Computed values

K4Na4AsPCl2 in No. 6 by LDA (VWN) (remark: doubtful: it includes the strain energy of another functional's geometry) → ΔH_mix relative to K2Na2PCl (Pmn21) and K2Na2AsCl (Pmn21) 0.306 meV atom⁻¹